Simulation summary

Compound	Space group	Case	Theory	Remark	Result
(1̄11)-oriented monoclinic HfO₂ after surface hydroxylation (2.3 × 10¹⁴ terminal and 2.3 × 10¹⁴ bridging OH groups/cm²)	-	N atom (in C10H24N3W; bonded to 2 C and W, and to Hf of the surface) of the adsorbed product of the step O-H* + W(NtBu)2(NMe2)2 → O-W(NtBu)2(NMe2)* + HNMe2, coverage 0.76 per nm²	r2SCAN ΔSCF on r2SCAN+rVV10 geometries	not checked against measurements; the product may have lower forms	core-level N 1s binding-energy shift (relative to N bonded to 2 C and W in gaseous W(NtBu)2(NMe2)2) 0.08 eV; initial-state part of the N 1s shift (relative to N bonded to 2 C and W in gaseous W(NtBu)2(NMe2)2) 1.07 eV; final-state (screening) part of the N 1s shift (relative to N bonded to 2 C and W in gaseous W(NtBu)2(NMe2)2) -0.99 eV
TiN(100) (clean surface)	-	surface Ti atom (bonded to H and 5 N, and to Si of the adsorbate; 0.1 Å below the adsorbate-free surface's top heavy atom) beside the adsorbed product of the step SiH4 → SiH3* + H*, coverage 0.86 per nm²	r2SCAN+rVV10	the program warned about the relaxation's electronic state; the product may have lower forms	bond length Ti-H 2.04 Å; shortest bond length Ti-N 2.07 Å; longest bond length Ti-N 2.13 Å; bond length Ti-Si (to the adsorbate) 3.02 Å
amorphous form of InGaZnO₄	-	H atom (neighbours Zn at 1.77 Å (which has 4 O), In at 1.85 Å (4 O); nearest O at 2.45 and 2.54 Å) at an O vacancy holding one H (charge -1; as H on metal; the missing O was bonded to 2 In, 1 Ga and 1 Zn; nearest metals In at 1.8 Å, Zn at 1.9 Å, Ga at 2.3 Å, In at 2.6 Å and Zn at 3.0 Å)	HSE06 on r2SCAN geometries	such values missed their lab check, which had only other elements; a learned potential made the glass; it may ionize in a larger cell; metals trap two of the electrons, and in HSE06 such forms are almost never as stable as charge +1	quadrupole coupling C_Q of ²H 0.040 MHz; field-gradient asymmetry η 0.85
RuOF4 adsorbed on Ru(0001) precovered with 23.6 B per nm²	-	1.02 nm² cell	rev-vdW-DF2	this method missed its lab check on clean surfaces; it may split as it lands; the layer has a lower arrangement that the search missed; the search may have missed a lower arrangement of the layer	adsorption energy (negative if bound) -4.73 eV
In₂O₃(111) (bixbyite, hydroxylated, bridging OH: 3.4 nm⁻²)	-	N atom (in C4H13N2OSn; bonded to 2 C and Sn; accepting an H bond from O) of the adsorbed product of the step O-Sn(NMe2)3* + H2O → O-Sn(NMe2)2(OH)* + HNMe2 (earlier: Sn(NMe2)4 binds at O-H and loses NMe2 as HNMe2), coverage 0.56 per nm²	PBEsol ΔSCF on r2SCAN+rVV10 geometries	its lab check passed, but had no case like this; the product may have lower forms	core-level N 1s binding energy (from the vacuum level of the adsorbate-free surface, calibrated to one measured line) 402.88 eV
amorphous In-Ga-Zn oxide (In:Ga:Zn = 4:2:3)	-	O atom (bonded to 2 In and 2 Zn; 2.78 Å from the defect) at an O vacancy holding one H (charge -1; as H on metal; the missing O was bonded to 1 In, 1 Ga and 2 Zn; nearest metals Zn at 1.6 Å, Ga at 1.7 Å, Zn at 2.0 Å, In at 2.6 Å and Zn at 3.2 Å)	r2SCAN	such values missed their lab check; a learned potential made the glass; it may ionize in a larger cell; metals trap two of the electrons, and in HSE06 such forms are almost never as stable as charge +1	quadrupole coupling C_Q of ¹⁷O -3.38 MHz; field-gradient asymmetry η 0.73
silicon	-	substitutional Ga next to substitutional Se (Ga_Si–Se_Si), net spin 0 μB at charge +1 and 1 μB at charge 0	HSE06	such values missed their lab check	emission width at 0 K (electron capture at charge +1) 0.06 eV; emission width at 0 K (hole capture at charge 0) 0.07 eV
zinc-blende InP	F-43m	Se on P's site next to a vacancy of In, in its lowest form at each charge	HSE06	-	relaxation volume (charge -1, Fermi level at the valence band top) -9.5 Å³; relaxation volume (charge -1, Fermi level at the conduction band bottom) -23.7 Å³; slope of the formation energy with tensile biaxial strain in the (001) plane (charge -1, Fermi level at the valence band top, minimum over orientations) 28 meV/%; slope of the formation energy with tensile biaxial strain in the (001) plane (charge -1, Fermi level at the valence band top, maximum over orientations) 43 meV/%; slope of the formation energy with tensile strain under uniaxial stress along [110] (charge -1, Fermi level at the valence band top, minimum over orientations) 6 meV/%; slope of the formation energy with tensile strain under uniaxial stress along [110] (charge -1, Fermi level at the valence band top, maximum over orientations) 34 meV/%
bare tetragonal SrTiO3(001), TiO2-ended	-	ordered monolayer of the phosphonic acid C6H7O3P (R-PO(OH)2 → RPO3H* + H*, R = phenyl, H* on a surface anion), 3.3 molecules per nm², 1 per cell	r2SCAN+rVV10 on rev-vdW-DF2 geometries	this kind of calculation missed its lab check; such changes were mostly too negative	change in work function on coating (the step in the vacuum level, with no band bending) -1.05 eV
outward diffusion of O at the Mo/Si-terminated tetragonal MoSi₂(110) surface	-	the most weakly bound atom of an adsorbed layer of 9.3 O atoms/nm² (5 per cell), with the others left on the surface, from its most stable site up to 2.15 Å deep to that on the surface	r2SCAN+rVV10 on rescaled rev-vdW-DF2 geometries	not checked against measurements; metastable, as a structure with a displaced host atom lies lower; a whole plane shifted sideways, so it may depend on the slab's size; the highest saddle may be that of a move along the surface; the saddle leads to a state with a displaced host atom; the saddle leads to a state with another adatom moved; not the effective barrier, as the route passes a lower minimum that would trap the atom	energy of the saddle point relative to the starting site (without zero-point energy) 0.35 eV
gas-phase reaction of Ga(CH₃)₃ with HN(CH₃)₂ to form Ga(N(CH₃)₂)(CH₃)₂ by proton transfer and CH₄ elimination	-	-	PBE0-D3(BJ)//ωB97X-D3(BJ)	-	reaction enthalpy at 298 K -66.9 kJ/mol
HfZrO4	Pc	Sb on Hf's site, net spin 1 μB at charge 0 and 0 μB at charge -1	r2SCAN	one charge is never the lowest (negative U)	mass-weighted displacement ΔQ between the charge states (0/-1) 2.03 amu^½ Å; largest displacement of an atom between the charge states (0/-1) 0.19 Å